Simulation summary

According to r2SCAN on r2SCAN+rVV10 geometries, a Hf atom (bonded to 3 N and 5 C, and to F of the surface) of intact adsorbed HfCp(NMe2)3 on 2×1-reconstructed Si(100) slab with both atoms of every dimer singly F-terminated (at a coverage of 0.85/nm²) (remark: partly dissociated, with a bond stretched by over 18%; at best metastable, as a reacted form is lower) has a ground-state q$_{Bader}$(Hf) of 2.32 e, a net Bader charge of the core-ionized hafnium atom, core-hole charge included of 2.29 e and an adsorbate Bader electron gain in the core-hole state (overstates charge transfer) of 0.15.
At the r2SCAN on r2SCAN+rVV10 geometries level, a surface Hf atom (bonded to 4 F and 4 O; 2.2 Å below the adsorbate-free surface's top heavy atom) beside intact adsorbed H2O on fluorinated m-HfO$_2$($\bar{1}$11) slab with 18.3 F atoms per nm² of surface (at a coverage of 0.76/nm²) (remark: the surface is metastable, as it has a lower form; a bond of the surface opens) shows a ground-state q$_{Bader}$(Hf) of 2.74 e and a net Bader charge of the core-ionized hafnium atom, core-hole charge included of 2.93 e.
At the DFT (r2SCAN) level, hafnium hopping between interstitial positions in Ta$_5$N$_6$ (No. 193) shows a Q$_{Bader}$(Hf), lowest-energy state of 2.33 e, a magnetic moment of the hafnium atom in the minimum-energy configuration of 0 μB, a relaxation volume Ω$_{rel}$ of the lowest-energy state of 10.8 Å^3 and a minimum Hf-N distance in the ground state of 2.10 angstrom.
At the r2SCAN on r2SCAN+rVV10 geometries level, a Hf atom (bonded to 4 N, and to O of the surface) of intact adsorbed Hf(NEtMe)4 on 0.25 ML O(hcp)/Ru(0001)-(2×2) (at a coverage of 0.57/nm²) shows a ground-state q$_{Bader}$(Hf) of 2.39 e, a net Bader charge of the core-ionized hafnium atom, core-hole charge included of 2.35 e and an adsorbate Bader electron gain in the core-hole state (overstates charge transfer) of 0.73.
According to r2SCAN+rVV10, one Hf atom on free-standing monolayer 1H-MoTe2 with one Te vacancy in the upper face (where it lands from above) has an atoms-in-molecules (AIM) charge on Hf of 1.17 e, a m$_{Hirshfeld}$(Hf) of 0.00 μB, a net spin magnetization of 0.0 μB and a minimum Hf–Mo distance of 2.70 angstrom.
According to r2SCAN on r2SCAN+rVV10 geometries, a Hf atom (bonded to 4 Cl, and to 2 O of the surface) of intact adsorbed HfCl4 on (2×1)-reconstructed Ge(100) surface with one Ge–OH and one Ge–H per dimer, all Ge–OH on the same side of the row (at a coverage of 0.78/nm²) (remark: at best metastable, as a reacted form is lower) has a ground-state q$_{Bader}$(Hf) of 2.46 e.
At the DFT (r2SCAN) level, substitutional Hf on the Ta site in amorphous Ta$_{50}$C$_{25}$N$_{25}$ (averaged over sites) (remark: a learned potential made the glass) shows an atoms-in-molecules (AIM) charge on Hf of 1.77 e, an atoms-in-molecules (AIM) volume of Hf of 12.2 Å^3, an atomic magnetic moment of Hf of 0 μB and a distance from Hf to its nearest neighbor of 2.14 angstrom.
At the DFT (r2SCAN) level, a vacancy–scandium defect pair (VO–ScHf) in ordered Hf$_{0.5}$Zr$_{0.5}$O$_2$ (No. 7) (polar orthorhombic phase, Hf and Zr in alternate (001) planes, charge -1, on the O site with 2 Hf at 2.13 to 2.25 Å and 2 Zr at 2.13 to 2.26 Å, atom: Hf with 6 O at 2.05 to 2.19 Å, 2.1 Å from the defect) (remark: the vacancy's electrons may be shared out unevenly) shows a Hf Bader charge q (ground state) of 2.11 e and a Hf Bader charge variation ΔQ with respect to the perfect lattice of -0.55 e.
At the r2SCAN on r2SCAN+rVV10 geometries level, a Hf atom (bonded to 10 C and 2 Cl, and to 2 Co of the surface) of intact adsorbed HfCp2Cl2 on bare Co(0001) (coverage 1.19 per nm²) shows a ground-state q$_{Bader}$(Hf) of 2.01 e, a net Bader charge of the core-ionized hafnium atom, core-hole charge included of 1.65 e, a ground-state μ$_{spin}$(Hf) of -0.09 μB, a local spin moment of Hf in the presence of the core hole of -0.13 μB and an adsorbate Bader electron gain in the core-hole state (overstates charge transfer) of 1.06.
According to DFT (r2SCAN), Hf on Zr's site next to Sc on Zr's site in monoclinic ZrO2 (P21/c) (charge -1, atom: Hf with 7 O at 2.06 to 2.26 Å, part of the defect) has a Hf Bader charge q (ground state) of 2.65 e.
At the DFT (r2SCAN) level, Hf interstitial in a-Ti$_{47}$N$_{33}$O$_{20}$ (initially placed in the largest voids and relaxed, averaged over sites) (remark: a learned potential made the glass) shows a Hf Bader charge in the transition state for the lowest-barrier migration hop of 2.23 e, a QTAIM atomic volume of Hf at the saddle point of the hop with the smallest migration barrier of 11.9 Å^3, a magnetic moment of Hf at the saddle point of the jump with the lowest migration barrier of 0 μB and a nearest-neighbour distance of Hf at the saddle point of the lowest-barrier hop of 2.01 angstrom.
According to DFT (r2SCAN), hafnium diffusion via vacancies in RuSi (No. 221) (substitutional on the Ru site, paired with V_Ru) has a Bader charge on Hf at the saddle point of 1.52 e, a magnetic moment of Hf at the transition state of 0 μB, a saddle-point relaxation volume of 13.8 Å^3, a shortest Hf–Si separation in the transition-state geometry of 2.67 angstrom and a shortest Hf–Ru separation in the transition-state geometry of 2.73 angstrom.